Computed values

When B substituting for Si at the (103)[010] symmetric tilt grain boundary in C11b WSi2 (one solute atom per 1.00 nm²) is calculated with DFT-PBEsol (remark: not checked against measurements), the Rice-Wang change in work of separation per solute atom, solute at its most stable site on either fracture surface (negative if embrittling) is -0.17 eV.